First-principles data

We ran r²SCAN on Mn3Fe2Si3 (space group P63/mcm) and found that its formation energy E_f of the most favorable swap defect between two different elements is 0.32 eV.
When WGa15Si8Te8 (space group C2) is calculated with r2SCAN+rVV10, the volume is 25.5 Å^3/atom.
We ran r²SCAN on a (001) slab of triclinic lanthanum vanadium nitride (LaVN₃) (space group P1) (remark: may be polar) and found that its surface energy σ is 1.18 J m-2.
We ran PBEsol on orthorhombic hafnium aluminum nitride (Hf₄AlN₂) (space group Cmcm) and found that its net magnetization is 0.00 μB/atom.
When the (10-1) monoclinic LiSiF₅ surface (space group C2/c) is calculated with r2SCAN+rVV10, the surface energy σ is 0.47 J m-2.
When the (010) orthorhombic ordered Cd₀.₂Zn₀.₈Te₀.₈S₀.₂ surface (space group Imm2) is calculated with r2SCAN+rVV10, the surface energy σ is 0.41 J m-2.
We ran r²SCAN on BaCeO3 (space group Pnma) and found that its net magnetization is 0.00 μB/atom.
When the (10-11) AlB2-type scandium diboride surface (space group P6/mmm) is calculated with r²SCAN, the r2SCAN-calculated energy of nondissociative adsorption of H₂ is -0.17 eV.
We ran HSEsol on Mg8Hg8Zn16TeSe31 (space group Cm) and found that its calculated band gap Eg is 1.85 eV.
When triclinic lead magnesium cadmium sulfide (PbMg₈Cd₃S₁₂) (space group P1) is calculated with G0W0 from r2SCAN, before the exciton, the calculated QP gap Eg (G₀W₀, no e–h interaction) is 3.28 eV.
We ran r2SCAN+rVV10 on MgZn2-type YRe₂ and found that its net magnetization is 0.00 μB/atom.
We ran r²SCAN on C14 FeBe2 (space group P63/mmc) and found that its direction-averaged CLTE at 300 K (full QHA with r2SCAN) is 10.5 ppm/°C and its degree of cancellation of the positive thermal expansivity contribution by negative-γ phonon modes at T = 300 K (r2SCAN meta-GGA) is 0.00 %.